DFT results

According to DFT (r2SCAN), a tellurium dopant on a carbon site in 3C-SiC has a tellurium Bader net charge at a total defect charge of +2 of -1.36 e and a tellurium Bader net charge at a total defect charge of +1 of -1.34 e.